Q: What does PBE give for KSbO3 (space group R-3) (+2.25% shear strain between [0001] and [11-20])?
A: The conduction-band effective mass is 0.45 mₑ.

Q: What does MACE-MPA-0 (machine-learned potential) give for PbGeTi2O6 (space group I4mm, tetragonal)?
A: The cell volume per atom is 14.3 Å³ per atom.